| Compound | Symmetry | Case | Functional | Result | experiment |
|---|---|---|---|---|---|
| AgZn₂GaS₄ | I4̄2m, tetragonal | - | ensemble Monte Carlo (on r2SCAN's valleys corrected by HSE06) | relative decrease in electron velocity between the peak-velocity field and twice that field 33 %; peak drift velocity vp of electrons 1.84 10⁷ cm/s; average electron velocity over the first 50 nm at 100 kV/cm 2.23 10⁷ cm/s; electron drift velocity at 100 kV/cm 1.55 10⁷ cm/s | - |
| CeCo₉Ge₄ | I4/mcm, tetragonal | - | r²SCAN | E_f -0.19 eV per atom | - |
| ordered Mg₀.₂Zn₀.₈S | I4̄, tetragonal | temperature: 300 | r2SCAN+rVV10 | κL along the highest-κ direction at 300 K (r2SCAN, BTE) 21.64 W/(m K); Tr(κL)/3 of the isotopically pure material at 300 K (BTE, r2SCAN functional) 22.10 W/(m K); relative weight of four-phonon processes in the scattering of heat-conducting phonons at 300 K (r2SCAN Boltzmann transport) 14.0 %; mean free path above which phonons carry half of the heat at 300 K (Boltzmann transport, r²SCAN) 313.7 nm; aa component of the lattice thermal conductivity tensor at 300 K (BTE with r2SCAN force constants) 21.64 W/(m K); component of the lattice thermal conductivity tensor along b at 300 K (DFT-r2SCAN, BTE) 21.64 W/(m K) | - |
| Sr2ZnAl7 | P-4m2 | - | r²SCAN | ρ(300 K) for 8 nm × 8 nm wire (r2SCAN, SOC-corrected where applicable) 34.3 μΩ·cm; τ_Drude (300 K, r2SCAN, SOC-corrected where applicable) 15.3 fs; r2SCAN Ziman electron-phonon resistivity at 77 K, SOC-corrected where applicable 2.82 μΩ·cm; bare plasma frequency from the r2SCAN functional, after any correction for spin-orbit effects 4.17 eV; d ln ρe-ph/dT at T = 300 K (r2SCAN, SOC-corrected where applicable) 0.370 % per K; ρ_max/ρ_min over directions (r2SCAN, SOC-corrected where applicable) 6.59 | - |
| Ca₂TeI₂ | R3̄m, rhombohedral | - | HSE06+D3 | computed min. direct gap 4.16 eV; calculated density 4.38 g/cm^3; formation energy with respect to competing phases 4 meV atom⁻¹ | - |
| Li₂InAlTe₄ | I4̄, tetragonal | - | r²SCAN | modulus of rigidity 13 GPa; Young's modulus 34 GPa | - |
| lead squarate | I4/mcm, tetragonal | - | r2SCAN+rVV10 | mean atomic volume 12.4 Å^3/atom | - |
| Ti₃Ni₁₃ | P4/mmm, tetragonal | - | GGA-PBEsol | E_f -0.36 eV per atom | - |
| Zr₃SiO₈ | P4̄3m, cubic | temperature: 300, mass of: Zr, mass: 178.5 | Boltzmann equation in r2SCAN, with Zr's mass set to 178.5 | Tr(κph)/3 at T = 300 K from the phonon Boltzmann equation at the r2SCAN level, with one atomic species assigned a different mass 7.23 W/(m K); r2SCAN Boltzmann-transport lattice thermal conductivity κl along the best-conducting direction at 300 K after mass substitution on one element 7.23 W/(m K); smallest principal component of the lattice thermal conductivity tensor at 300 K from the Boltzmann transport equation with r²SCAN and a modified mass for one element 7.23 W/(m K); κ_lat anisotropy ratio (max/min) at 300 K from the r2SCAN phonon BTE with mass substitution on a single element 1.00; isotopically pure average lattice thermal conductivity at 300 K (r2SCAN, BTE, one element's mass changed) 7.33 W/(m K); mean phonon Γ/ω at 300 K (r2SCAN BTE, atomic mass of one species altered) 1.65 % | - |
| Ca₃Si₂P₄ | P2₁/c, monoclinic | - | r2SCAN's bands fitted to HSE06's (with spin-orbit coupling) | bandgap of the input band structure (HSE06 with SOC) 1.49 eV | - |
| wurtz-stannite Li₂CdSnS₄ | - | - | HSE06 | computed energy gap 3.07 eV | band gap 3.26 eV (orthorhombic) |
| Zn₂OS | I4̄2d, tetragonal | - | r²SCAN | mean atomic volume 15.2 Å^3/atom | - |
| ordered InSb₀.₇₅As₀.₂₅ | P4̄3m, cubic | - | r2SCAN+rVV10 | calculated density 5.66 g/cm^3; formation energy with respect to competing phases 15 meV atom⁻¹; atomization energy per atom 2.98 eV per atom | - |
| ZrTi₂C | Cmmm, orthorhombic | - | r²SCAN | calculated density 5.18 g/cm^3; formation energy with respect to competing phases 83 meV atom⁻¹; atomization energy per atom 6.15 eV per atom; Fermi-level density of states 0.78 per eV per atom | - |
| TiGe₂O₆ | P4₂/mnm, tetragonal | temperature: 900, bands: hse06, carriers: holes, doping: 19 | r2SCAN's bands fitted to HSE06's (with spin-orbit coupling) | bandgap of the input band structure (HSE06 with SOC) 3.26 eV | - |
| CdGaSbS | R3m, rhombohedral | - | HSE06 | magnetization M 0.00 μ_B/atom | - |